Formula & Space group & System & Functional & Remark & Result \\
\hline
BN (boron nitride) & F4̄3m, cubic & Mn_B defect, N↑ − N↓ equivalent to 2 μB at q = +2 and 1 μB at q = +1 & DD-r2SCAN & - & (2+/+) level relative to the valence band maximum 0.78 eV; (2+/+) level's depth below the conduction band minimum 5.90 eV \\
interstitial H in amorphous In-Sc oxide (In:Sc = 5:1) & - & mean over sites & DD-PBE0 & a learned potential made the glass; leaves out levels buried in the valence band, so may be too shallow & Kohn-Sham eigenvalue of the occupied H state minus E_CBM (q = -1) -2.68 eV \\
monoclinic zirconium oxide & P2₁/c, monoclinic & nearest-neighbor Cl_O–Ta_Zr pair, charge 0, spin 1, on the O site with 3 Zr at a mean 2.09 Å, about C1 symmetry, nucleus: Zr with 7 O at 2.05 to 2.28 Å, 3.19 Å from the atom with the most spin & HSE06 & - & ∫(ρ↑ − ρ↓) dV over the atom's Voronoi cell 0.058 electrons; s-projected spin magnetization within the atom's PAW sphere 0.005 electrons; Nd↑ − Nd↓ in the atom's PAW sphere 0.039 electrons; f-electron spin density integrated over the atomic PAW sphere 0.001 electrons \\
transition state of the gas-phase protolysis Pt(CH3)3Cp + HBr → Pt(CH3)3Br + CpH & - & on the singlet potential energy surface & ωB97X-D3(BJ) & - & absolute value of the imaginary frequency 93 cm^-1; net Hirshfeld charge on the first reactant moiety -0.01 e \\
SiO2 on Si(001) (model 3) & - & Si dangling bond (backed by three Si, a centre of the Pb family) near the interface, 0.9 Å into the Si from interface 1, total charge +1, reaction: Si-F → bare Si + F in a nearby bond & r2SCAN & one path at one site in one model; more than one step, with one saddle converged; not checked against measurements & relative energy of the transition state, referenced to the neutral passivated site and a Si VBM hole 3.19 eV \\
unsupported (011̄1)-oriented slab of 6 cation layers from the P-3m1 hexagonal polymorph of La₂O₃ & - & (2×1) cell, 1 groups of 3 O, each group replaced by 2 N, on each face per 55 Å² cell, indexed on a 3.9 × 3.9 × 6.1 Å cell & r2SCAN+rVV10 & not checked against measurements & cation interlayer relaxation Δd_1,2 vs. bulk (counted from the surface inward, top and bottom averaged) -3.1 %; cation interlayer relaxation Δd_2,3 vs. bulk (counted from the surface inward, top and bottom averaged) 2.0 %; cation interlayer relaxation Δd_3,4 vs. bulk (counted from the surface inward, top and bottom averaged) -0.5 % \\
gas-phase conversion of GeCl₂I₂ to GeClI₃ via protonolysis by HI with release of HCl & - & - & transition-state theory with Eckart tunneling on r2SCAN-D4//ωB97X-D3(BJ) & the same calculation in ωB97M-V missed its lab check on rates & log10 k at 100 °C (high-pressure limit, k in cm³ molecule⁻¹ s⁻¹) -30.1; log10 k at 200 °C (high-pressure limit, k in cm³ molecule⁻¹ s⁻¹) -26.7; log10 k at 300 °C (high-pressure limit, k in cm³ molecule⁻¹ s⁻¹) -24.4; log10 k at 400 °C (high-pressure limit, k in cm³ molecule⁻¹ s⁻¹) -22.8 \\
Ir (iridium) & Fm3̄m, cubic & [001] step on the (110) surface, non-reconstructed (650) vicinal slab, 1 ML step height, 14.9 Å terrace width & PBEsol & rough, as it depends on the slab's thickness; such dipoles came out smaller than the few measured ones & step dipole per period along the edge (positive values lower the work function) 0.022 D \\
c-indium sesquioxide & - & nearest-neighbor Al_In–Hf_In pair, charge +1, on the In site with 6 O at 2.18 Å and the In site with 6 O at 2.13 to 2.23 Å, atom: O with 1 Al at 2.05 Å, 1 Hf at 2.07 Å and 2 In at 2.30 to 2.32 Å, 2.0 Å from the defect & r2SCAN ΔSCF & such values missed their lab check & O 1s core-level shift (CLS) referenced to the ideal bulk crystal 0.41 eV; O 1s initial-state CLS vs. defect-free bulk 0.23 eV; ΔEB(O 1s) due to final-state effects (vs. the pristine host) 0.18 eV \\
beta-trisilicon tetranitride & - & vanadium incorporated on the silicon sublattice, q = 0, S = 1/2, approximate Cs symmetry & PBEsol on HSE06 geometries & - & summed spin population Σρ(N) 0.04 electrons; summed spin population Σρ(Si) 0.05 electrons; summed spin population Σρ(V) 0.91 electrons \\
wurtzite aluminium nitride & - & nearest-neighbor Ge_Al–V_N pair, N↑ − N↓ equivalent to 0 μB at q = -2 and 1 μB at q = -3 & HSE06 & such barriers missed their lab check, and real ones can be far lower & height of the crossing point above the initial-state minimum in the configuration coordinate diagram, electron capture at q = -2 0.01 eV; Eb (Marcus), electron capture, q = -2 0.00 eV \\
OH-terminated α-cristobalite SiO₂(101) with 4.9 single Si-OH groups per nm² & - & band of the Si-O stretch of OH bonded to Hf and Si (one mode per cell) at the reacting site after the step O-H* + Hf(NEt2)4 → O-Hf(NEt2)3* + HNEt2, cell area 1.6 nm² & r2SCAN+rVV10 & not checked against measurements; the product may have lower forms & infrared band strength per cell for out-of-plane polarisation 120 km/mol \\
interstitial Cl in a TiN(001)/a-HfO₂/TiN(001) stack & - & N = 8.6×10¹³ cm⁻², 2.3 Å from the electrode's outermost plane at interface 1 & r2SCAN & one site in one model; the defect moves or rebonds away from this site & number of electrons the electrode gains from the defect, from Bader analysis -0.42; closest-neighbor bond length of the Cl atom, to Ti 2.440 Å; charge state of the Cl atom by Bader charge partitioning -0.70 e \\
the aqueous cleavage of the W-O bond of WO2(OH)-OWO2OH (a cluster model of WO3) by HF & - & 6 further explicit waters, etchant at 1 mol/L, an alternative to the lowest path found, a path on which the metal first binds the new group & PBE0-D3(BJ)/SMD//B3LYP-D4 & this method missed its lab check; the vibrations don't confirm a saddle; the metal has fewer neighbors than in many solids, so may react far more easily than its film; the metal may hold too few waters; ωB97M-V's barriers on metals are below measured ones; forms with a further bridge, which can be much lower, were left out & overall free-energy barrier ΔG‡ (25 °C, largest climb from the reactants or any earlier minimum) 65.4 kJ/mol \\
Si(100)-p(2×2) (clean, buckled dimers) & - & C atom (bonded to 3 H and C; one of 4 alike) of intact adsorbed SiH2(NEt2)2, adsorbed at a surface density of 0.42 × 10¹⁴ per cm² & r2SCAN ΔSCF on r2SCAN+rVV10 geometries & its lab check passed, but had no case like this; partly dissociated, with a bond stretched by over 18%; at best metastable, as a reacted form is lower & EB(C 1s) (adsorbate-free surface E_vac = 0, calibrated to one experimental line) 290.09 eV \\
bilayer of ZrSSe (S-Zr-Se from the bottom) on ZrSSe (Se-Zr-S from the bottom) in AcB AcB stacking & - & bottom-up stacking notation, uppercase anions & rev-vdW-DF2 with spin-orbit coupling & not checked against measurements & calculated E_gap 0.44 eV \\
reactant-side complex (gas-phase oxidative addition, Ru(CO)₄ + PH₃ → RuH(PH₂)(CO)₄) & - & total electron spin 0 & ωB97M-V//ωB97X-D3(BJ) & not checked against measurements & 298 K enthalpy referenced to the isolated reactants -124.2 kJ/mol \\
AlOs & Pm3̄m, cubic & one Br atom captured by the Al monovacancy, Br adjacent to 8 Os and 6 Al, including the cost of creating the Al vacancy, relative to gas-phase Br₂ and pure aluminum & PBEsol on rescaled r2SCAN geometries & not checked against measurements & solution energy E_sol excluding zero-point energy 4.62 eV; solution energy E_sol with r²SCAN ZPE 4.64 eV \\
RhSi (rhodium monosilicide) & Pnma, orthorhombic & diffusion of interstitial argon, at rest Ar takes a site of Si and pushes that atom out, fastest direction [010], 1 bar Ar, dilute limit, no compound formation & PBEsol + harmonic transition-state theory on rescaled r2SCAN geometries and vibrations & not checked against measurements; the small cell strains the interstitial, raising its energy; the small cell strains the saddle, raising its energy; one saddle of the network is mostly a move of host atoms, with an assumed prefactor; a lower path may have been missed & log10 P (permeability in atoms/m/s, T = 100 °C) -128.6; log10 P (permeability in atoms/m/s, T = 400 °C) -64.6; log10 P (permeability in atoms/m/s, T = 800 °C) -34.9 \\
TiSi₂ (titanium disilicide) & Fddd, orthorhombic & randomly distributed Nb_Ti substitutional defects, 11.9 defects per 100 lattice sites, i.e. 36% of the Ti sublattice & PBEsol & - & density 4.74 g cm⁻³; ΔV/V0 vs. the defect-free crystal with equal site count (uncertainty ≥ 0.5 percentage points) 1.8 % \\
reaction Hf(N(CH3)2)2Cp(NH)* → Hf(HN(CH3)2)(N(CH3)2)CpN* on Hf/N-terminated HfN(100) & - & - & rev-vdW-DF2 & this method missed its lab check; the barrier may be far too high, as the path may not begin at the reactant's lowest pose; further bonds break past the saddle & forward barrier Ea,fwd, referenced to the adsorbed reactant 2.37 eV \\
MgO (magnesia) & Fm3̄m, cubic & nearest-neighbor Li_Mg–Li_Mg pair, most favourable atomic arrangement for each defect charge & HSEsol & the pair may not be bound; not checked against measurements & defect relaxation volume in charge state -2 at EF = E_VBM 2.0 Å^3; relaxation volume for q = -2, EF at the CBM -18.3 Å^3; min. slope of formation energy vs. (001) biaxial tensile strain across orientational variants of the defect, q = -2, EF = VBM -34 meV/%; maximum dE_f/dε over defect orientations for biaxial tensile strain in the (001) plane, q = -2, EF at the VBM -29 meV/%; dE_f/dε for uniaxial stress ∥ [110] (ε > 0 in tension, q = -2, EF = E_VBM, min. over orientations) -16 meV/%; max. dE_f/dε over orientations (uniaxial stress ∥ [110], tensile ε > 0, q = -2, EF = E_VBM) -13 meV/% \\
bare monoclinic HfO2(-111) & - & reaction InMe3 → InMe2* + Me* (dissociative adsorption), 1.31 nm² cell & RPBE//r2SCAN+rVV10 & not checked against measurements & adsorption energy prior to reaction (negative values indicate binding) 0.00 eV; reaction energy relative to the separated reactants 0.09 eV \\
gas-phase conversion of BBr₃ to BBr₂NHC(CH₃)₃ via protonolysis by (CH₃)₃CNH₂ with release of HBr & - & - & PW6B95-D3(BJ)//ωB97X-D3(BJ) & - & ΔHr(T = 298 K) -69.5 kJ/mol \\